Calculated properties

## Ni2Nb3 (space group I4/mmm, No. 139), cell parameters taken from Nb3Pd2
HSE06 hybrid DFT results
lowest optical phonon at the zone centre (negative if imaginary): 86.66 cm⁻¹

## CdCa2Si (space group Fm-3m, No. 225)
DFT (PBEsol) results
lowest optical phonon at the zone centre (negative if imaginary): 108.7 cm⁻¹
electron-phonon coupling constant λ: 0.289
electrons' mean free path at 300 K: 12.84 nm

## IrRhCdIn (space group F-43m)
r2SCAN meta-GGA results
lowest optical phonon at the zone centre (negative if imaginary): 133.9 cm⁻¹

## AuAg2In (space group I-4m2)
PET-OMat-S (machine-learned potential) results
lowest optical phonon at the zone centre (negative if imaginary): 67.31 cm⁻¹

## ordered CuTlS0.5Te1.5 (space group C2, No. 5)
MACE-MPA-0 (machine-learned potential) results
lowest optical phonon at the zone centre (negative if imaginary): 37.09 cm⁻¹

## AgCuCdSiTe4 (space group I-4), +2% biaxial strain in the (110) plane
HSE06 hybrid DFT results
lowest optical phonon at the zone centre (negative if imaginary): 38.54 cm⁻¹

## Y2BaSe3 (space group P-3m1, No. 164)
MACE-MPA-0 (machine-learned potential) results
lowest optical phonon at the zone centre (negative if imaginary): 73.54 cm⁻¹

## Sn3S2Se4 (space group P-3m1), +4.5% biaxial strain in the (0001) plane, other dimensions held
r²SCAN+D3(BJ) results
lowest optical phonon at the zone centre (negative if imaginary): 16.08 cm⁻¹

## NbTiP2 (space group P-3m1, No. 164), cell parameters taken from TiWP2
HSE06 hybrid DFT results
lowest optical phonon at the zone centre (negative if imaginary): 232.8 cm⁻¹

## AlIn2As2P (space group Cm, No. 8)
DFT (PBEsol) results
lowest optical phonon at the zone centre (negative if imaginary): 58.29 cm⁻¹

## AlCu2Ni2 (space group I4/mmm, No. 139), +2% biaxial strain in (001), no Poisson relaxation
r2SCAN meta-GGA results
lowest optical phonon at the zone centre (negative if imaginary): 154.5 cm⁻¹

## Cd2RaSb2 (space group P-3m1, No. 164)
r2SCAN meta-GGA results
lowest optical phonon at the zone centre (negative if imaginary): 39.98 cm⁻¹